Simulation summary

InP (F-43m), in hydrostatic tension by GGA-PBEsol (remark: not checked against measurements) => ideal hydrostatic tensile strength (first peak of the true stress) 10.1 GPa, engineering mean linear strain at the peak stress 14 %